We ran r2SCAN ΔSCF on r2SCAN+rVV10 geometries on an F atom (bonded to C; one of 6 alike) of intact adsorbed hexafluoroacetylacetone (enol) on bare Cu(111) (coverage 1.14 per nm²) (remark: not checked against measurements) and found that its core-level F 1s binding-energy shift (relative to F bonded to C in gaseous Hhfac, 1.34 Å from its heavy neighbour, after adding the adsorbate-free surface's work function) is -2.44 eV, its initial-state part of the F 1s shift (relative to F bonded to C in gaseous Hhfac, 1.34 Å from its heavy neighbour, after adding the adsorbate-free surface's work function) is -0.47 eV and its final-state (screening) part of the F 1s shift (relative to F bonded to C in gaseous Hhfac, 1.34 Å from its heavy neighbour, after adding the adsorbate-free surface's work function) is -1.97 eV.
When an F atom (bonded to Al of the surface) of the adsorbed product of the step MoF6 → MoF5* + F* on bare, unpassivated (0001) surface of the α polymorph of Al<sub>2</sub>O<sub>3</sub> (θ = 0.73 nm⁻²) is calculated with HSE06 ΔSCF on r2SCAN+rVV10 geometries (remark: not checked against measurements; the product may have lower forms), the F 1s core-electron binding energy shift (ΔCEBE) relative to F bound to Mo in an isolated MoF<sub>6</sub> molecule is -4.28 eV.
When an F atom (in C2F3O2; bonded to C; one of 3 alike) of the adsorbed product of the step OH* + CF3COOH → O2CCF3* + H2O on α-cristobalite SiO2(101) with 4.9 single silanols per nm² (coverage 0.61 per nm²) is calculated with r2SCAN ΔSCF on r2SCAN+rVV10 geometries (remark: not checked against measurements; the product may have lower forms), the F 1s core-electron binding energy shift (ΔCEBE) relative to F bound to C in an isolated CF<sub>3</sub>COOH molecule is -0.49 eV, the F 1s CLS in the initial-state approximation, relative to F bonded to C in isolated CF<sub>3</sub>COOH molecules is 0.13 eV and the electronic relaxation part of the fluorine 1s XPS shift, referenced to F attached to C in CF<sub>3</sub>COOH vapour is -0.62 eV.
When an F atom (in C4F6, which has no bond to the surface; bonded to C; F-C 1.34 Å; one of 4 alike) of reacted octafluorocyclobutane (split into C4F6 (with no bond to the surface) and 2 × F (on Si)) on clean NiSi(010) (Pnma setting, b the shortest axis) (θ = 0.89 nm⁻²) is calculated with r2SCAN ΔSCF on r2SCAN+rVV10 geometries (remark: not checked against measurements; the thin slab distorts; the surface is metastable, as it has a lower form; other products may be lower; a charge-transfer final state, so the main line may lie higher), the F 1s binding energy plus the adsorbate-free surface's work function minus the 1s binding energy of F bonded to C in gaseous C<sub>4</sub>F<sub>8</sub> is -1.98 eV and the F 1s core-level shift minus its initial-state part, both relative to F bonded to C in gas-phase C<sub>4</sub>F<sub>8</sub> and with the adsorbate-free surface work function added is -1.52 eV.
When an F atom (bonded to 3 Hf of the surface) of reacted F2 (split into 2 × F (on Hf)) on bare, unpassivated (-111) surface of the monoclinic polymorph of HfO<sub>2</sub> (θ = 0.76 nm⁻²) is calculated with r2SCAN ΔSCF on r2SCAN+rVV10 geometries (remark: not checked against measurements; other products may be lower), the F 1s binding energy shift relative to F bonded to F in gas-phase F<sub>2</sub> is -7.45 eV, the initial-state (IS) contribution to the F 1s core-electron binding energy (CEBE) shift from F bound to another F atom in gaseous F<sub>2</sub> is -4.33 eV and the final-state effect on the fluorine 1s core-level shift from fluorine bonded to another F atom in an isolated F<sub>2</sub> molecule is -3.12 eV.
When an F atom (bonded to Mo, and to In of the surface; one of 2 alike) of intact adsorbed MoF6 on amorphous InGaZnO<sub>4</sub> surface at a coverage of 6.9 OH per nm² (θ = 0.86 nm⁻²) is calculated with HSE06 ΔSCF on r2SCAN+rVV10 geometries (remark: not checked against measurements; one small patch, and a learned potential made the glass; the surface is metastable, as it has a lower form; at best metastable, as a reacted form is lower; a bond of the surface opens), the F 1s core-electron binding energy shift (ΔCEBE) relative to F bound to Mo in an isolated MoF<sub>6</sub> molecule is -3.76 eV.
When an F atom (bonded to Al of the surface) of reacted SF4 (split into FS (on Ru), F (on Al) and 2 × F (on Al and Ru)) on bare RuAl(110) (coverage 1.00 per nm²) is calculated with RPBE ΔSCF on r2SCAN+rVV10 geometries (remark: not checked against measurements; other products may be lower), the chemical shift ΔE<sub>b</sub> of the F 1s photoelectron line against its mean position for the different S-bonded F atoms in SF<sub>4</sub> vapour, on adding the substrate's work function before adsorption is -5.16 eV.
When an F atom (bonded to H, and to Mo of the surface) of intact adsorbed HF on pristine molybdenum (110) substrate (θ = 0.89 nm⁻²) is calculated with r2SCAN ΔSCF on r2SCAN+rVV10 geometries (remark: not checked against measurements; at best metastable, as a reacted form is lower), the F 1s binding energy plus the adsorbate-free surface's work function minus the 1s binding energy of F bonded to H in gaseous HF is -3.57 eV, the F 1s XPS shift due to initial-state effects, relative to H-bound F in HF vapor, after adding the work function of the surface without adsorbate is 1.24 eV and the F 1s core-level shift minus its initial-state part, both relative to F bonded to H in gas-phase HF and with the adsorbate-free surface work function added is -4.81 eV.
We ran PBEsol ΔSCF on r2SCAN+rVV10 geometries on an F atom (bonded to 2 Zr of the surface) of reacted NF3 (split into NO (with O from the slab, with no bond to the surface) and 3 × F (on Zr)) on bare monoclinic ZrO2(-111) (coverage 0.75 per nm²) (remark: not checked against measurements; other products may be lower) and found that its F 1s core-electron binding energy shift (ΔCEBE) relative to F bound to N in an isolated NF<sub>3</sub> molecule is -4.72 eV.
When As on Ge's site next to F on O's site in rutile GeO2 (space group P42/mnm) (charge 0, atom: F with 2 Ge at 1.90 to 1.94 Å, 1 As at 2.31 Å and 2 O at 2.44 to 2.45 Å, part of the defect) is calculated with r2SCAN ΔSCF (remark: such values missed their lab check, which had only other elements), the F 1s XPS chemical shift vs. F on the O site (q = +1) is -1.09 eV, the initial-state F 1s binding-energy shift with respect to the F_O defect with charge +1 is -1.14 eV and the F 1s XPS shift due to final-state effects (referenced to fluorine substituting for oxygen in the +1 charge state) is 0.05 eV.
When an F atom (in F3Si; bonded to Si; one of 2 alike) of reacted SiF4 (split into F3Si (on Al and N) and F (on Al)) on clean (10-10)-oriented AlN surface (θ = 1.08 nm⁻²) is calculated with HSE06 ΔSCF on r2SCAN+rVV10 geometries (remark: not checked against measurements; other products may be lower), the F 1s core-electron binding energy shift (ΔCEBE) relative to F bound to Si in an isolated SiF<sub>4</sub> molecule is -2.50 eV.
When P on Ge's site next to interstitial F in diamond-cubic Ge (space group Fd-3m) (at the measured lattice, charge 0, atom: F with 4 Ge at 2.06 to 2.52 Å, part of the defect) is calculated with HSE06 ΔSCF on r2SCAN geometries (remark: such values missed their lab check, which had only other elements; one k-point can split like atoms by about 0.3 eV), the ΔE<sub>B</sub>(F 1s) relative to F_i (q = -1) is 0.85 eV.
When an F atom (bonded to B) of intact adsorbed BF3 on clean (100)-oriented TiN surface (θ = 0.86 nm⁻²) is calculated with r2SCAN ΔSCF on r2SCAN+rVV10 geometries (remark: not checked against measurements), the F 1s binding energy plus the adsorbate-free surface's work function minus the 1s binding energy of F bonded to B in gaseous BF<sub>3</sub> is -5.12 eV, the F 1s XPS shift due to initial-state effects, relative to B-bound F in BF<sub>3</sub> vapor, after adding the work function of the surface without adsorbate is -2.25 eV and the F 1s core-level shift minus its initial-state part, both relative to F bonded to B in gas-phase BF<sub>3</sub> and with the adsorbate-free surface work function added is -2.87 eV.
When F on N's site next to interstitial F in wurtzite GaN (space group P63mc) (charge +1, atom: F with 2 Ga at 1.85 to 1.91 Å and 1 F at 2.13 Å, part of the defect) is calculated with HSE06 ΔSCF on r2SCAN geometries (remark: such values missed their lab check, which had only other elements), the F 1s XPS chemical shift vs. F on the N site (q = +2) is -1.52 eV.
When an F atom (in F5Mo; bonded to Mo, and to Co of the surface; F-Mo 2.04 Å, F-surface Co 2.02 Å; one of 2 alike) of reacted MoF6 (split into F5Mo (on Co) and F (on Co)) on pristine cobalt (0001) substrate (θ = 1.19 nm⁻²) is calculated with r2SCAN ΔSCF on r2SCAN+rVV10 geometries (remark: not checked against measurements; other products may be lower), the F 1s binding energy plus the adsorbate-free surface's work function minus the 1s binding energy of F bonded to Mo in gaseous MoF<sub>6</sub> is -4.68 eV, the F 1s XPS shift due to initial-state effects, relative to Mo-bound F in MoF<sub>6</sub> vapor, after adding the work function of the surface without adsorbate is -1.86 eV and the F 1s core-level shift minus its initial-state part, both relative to F bonded to Mo in gas-phase MoF<sub>6</sub> and with the adsorbate-free surface work function added is -2.82 eV.
We ran RPBE ΔSCF on r2SCAN+rVV10 geometries on an F atom (bonded to C, and to Ru of the surface; F-C 1.41 Å, F-surface Ru 2.41 Å) of intact adsorbed hexafluorobutadiene on pristine ruthenium (0001) substrate (θ = 0.99 nm⁻²) (remark: not checked against measurements) and found that its F 1s binding energy shift relative to F bonded to C in gas-phase C<sub>4</sub>F<sub>6</sub> (1.35 Å from its heavy neighbor), with the adsorbate-free surface's work function added is -2.95 eV.